DFT results

compound	case	theory	remark	⁴⁷Ti isotropic hyperfine coupling constant [MHz]	⁴⁷Ti anisotropic hyperfine coupling b (A∥ = a + 2b) [MHz]	C_Q(⁴⁷Ti) [MHz]	integrated spin magnetization in the atom's Voronoi volume [electrons]
anatase (titania)	Y-for-Ti substitution adjacent to a H interstitial, charge +1, spin 1/2, about Cs symmetry, nucleus: Ti with 6 O at 1.83 to 2.13 Å, 2.13 Å from the atom with the most spin	DD-PBE0 on HSE06 geometries	a lower, rearranged state exists	2.56	-0.13	29.3	-0.019